Simulation summary

Fe2 Li1 Pd2 (space group I4/mmm); r²SCAN; total magnetic moment per atom 1.33 μB per atom